HSE06 on r2SCAN geometries gives an O atom (bonded to 1 In, 1 Ga and 1 Zn; to 1 In, 1 Ga and 2 Zn without the defect; 2.57 Å from the defect) at an O vacancy (charge +2; the missing O was bonded to 1 In, 1 Ga and 1 Zn; nearest metals In at 2.1 Å, Zn at 2.2 Å, Ga at 2.4 Å, Zn at 2.9 Å and Zn at 3.0 Å) in am-InGaZnO4 (remark: such values missed their lab check; a learned potential made the glass) a ¹⁷O NMR quadrupolar coupling parameter C_Q of 2.40 MHz.